DFT results

Hf3Zr2CN4 [I4mm, #107] was studied in r2SCAN (remark: without LO-TO splitting), where its highest Γ-point phonon frequency equals 576 cm-1.

Cd3Zn2S2Te3 [R3m, #160] was studied in PBEsol (remark: without LO-TO splitting), where its highest Γ-point phonon frequency equals 308 cm-1.

ScInAl2N4 [C2/m, #12] was studied in PET-OMat-S (machine-learned potential) (remark: without LO-TO splitting), where its highest Γ-point phonon frequency equals 631 cm-1.

Within EAM (force field), Ti2TaMo3 [P3m1, #156] (remark: without LO-TO splitting) is found to have a highest Γ-point phonon frequency of 286 cm-1.

Within MACE-MPA-0 (machine-learned potential), PtPdNi2 [R-3m, #166] (remark: without LO-TO splitting) is found to have a highest Γ-point phonon frequency of 266 cm-1.

Within PET-MAD-S 1.6 (machine-learned potential), Au2Ag7Ga2 [C2/m, #12] (remark: without LO-TO splitting) is found to have a highest Γ-point phonon frequency of 180 cm-1.

Within PET-MAD-S 1.6 (machine-learned potential), KPbF2Br [Cmcm, #63] (remark: without LO-TO splitting) is found to have a highest Γ-point phonon frequency of 333 cm-1.

Within PBEsol, VNiGa [P-6m2] (remark: without LO-TO splitting) is found to have a highest Γ-point phonon frequency of 296 cm-1.

CaPd4Sn2 [I4/mcm, #140] was studied in PBEsol (remark: without LO-TO splitting), where its highest Γ-point phonon frequency equals 225 cm-1.

Within EAM (force field), FePt4Pd [P4/mmm, #123] (remark: without LO-TO splitting) is found to have a highest Γ-point phonon frequency of 227 cm-1.

Within PBEsol, Nb5CrMn4 [P4/mmm] (remark: without LO-TO splitting) is found to have a highest Γ-point phonon frequency of 297 cm-1.

Within PBEsol, CaYPt4In2 [P-6m2, #187] (remark: without LO-TO splitting) is found to have a highest Γ-point phonon frequency of 222 cm-1.

Ti2Ni2Ga [P4/mbm, #127] was studied in MACE-MPA-0 (machine-learned potential) (remark: without LO-TO splitting), where its highest Γ-point phonon frequency equals 266 cm-1.

Within PBEsol, Sr2Ag2NiO2Se2 [I4/mmm, #139] (remark: without LO-TO splitting) is found to have a highest Γ-point phonon frequency of 431 cm-1.

Within SevenNet-0 (machine-learned potential), SrMg5Pd2 [Immm, #71] (remark: without LO-TO splitting) is found to have a highest Γ-point phonon frequency of 279 cm-1.

Within PBEsol, Ba2AuN [R3m, #160] (remark: without LO-TO splitting) is found to have a highest Γ-point phonon frequency of 337 cm-1.

Within PBEsol, Ca4RhAg3 [R-3m, #166] (remark: without LO-TO splitting) is found to have a highest Γ-point phonon frequency of 210 cm-1.

K2N2Cl [C2/m, #12] was studied in PET-MAD-S 1.6 (machine-learned potential) (remark: without LO-TO splitting), where its highest Γ-point phonon frequency equals 1949 cm-1.

Cd6S5Te [C2, #5] was studied in PBEsol (remark: without LO-TO splitting), where its highest Γ-point phonon frequency equals 286 cm-1.

Within PBEsol, CuSnSb [P3m1, #156] (remark: without LO-TO splitting) is found to have a highest Γ-point phonon frequency of 192 cm-1.

Within PBEsol, Mg4AgIn5 [P4/mmm] (remark: without LO-TO splitting) is found to have a highest Γ-point phonon frequency of 202 cm-1.

Within PBEsol, TaNb2Mn3 [P4/mmm, #123] (remark: without LO-TO splitting) is found to have a highest Γ-point phonon frequency of 301 cm-1.

Within PBEsol, Sr2PdCuAs2 [P-6m2, #187] (remark: without LO-TO splitting) is found to have a highest Γ-point phonon frequency of 242 cm-1.

Within SevenNet-0 (machine-learned potential), CoNi2Sn4 [C2/m, #12] (remark: without LO-TO splitting) is found to have a highest Γ-point phonon frequency of 220 cm-1.

Within PBEsol, Sr2Pd2In3 [C2/m, #12] (remark: without LO-TO splitting) is found to have a highest Γ-point phonon frequency of 177 cm-1.

Pt2AgB [R3m, #160] was studied in PET-MAD-S 1.6 (machine-learned potential) (remark: without LO-TO splitting), where its highest Γ-point phonon frequency equals 470 cm-1.

Within MACE-MPA-0 (machine-learned potential), Hf6MoAl [I4/mmm, #139] (remark: without LO-TO splitting) is found to have a highest Γ-point phonon frequency of 240 cm-1.

Sn3Ge2Si [I-4m2, #119] was studied in PBEsol (remark: without LO-TO splitting), where its highest Γ-point phonon frequency equals 328 cm-1.

YScRhPt [P4mm] was studied in PBEsol (remark: without LO-TO splitting), where its highest Γ-point phonon frequency equals 270 cm-1.

Within PET-OMat-S (machine-learned potential), Mg3ZrPt2 [Pmc21, #26] (remark: without LO-TO splitting) is found to have a highest Γ-point phonon frequency of 301 cm-1.

Within r2SCAN, Hf5Fe4Ga [P4/mmm, #123] (remark: doubtful; without LO-TO splitting) is found to have a highest Γ-point phonon frequency of 235 cm-1.

YCoSi [P4/nmm, #129] was studied in PBEsol (remark: without LO-TO splitting), where its highest Γ-point phonon frequency equals 367 cm-1.